Calculated properties

Crystal & Space group & Theory & Mixing enthalpy with respect to I4122 CdAs2 and I4122 CdP2 [meV atom⁻¹] \\
\hline
CdAsP & I2_12_12_1 & LDA & 23.07 \\